DFT results

r2SCAN meta-GGA run on NbFe₂B₄ in Immm finished: max. atomic moment = 2.01 μ_B, magnetisation μ_0M = 0.00 T, magnitude of the spin polarization at the Fermi level = 0.00 %, energy gain of the FM state over the most stable alternative spin configuration = -51 meV per magnetic atom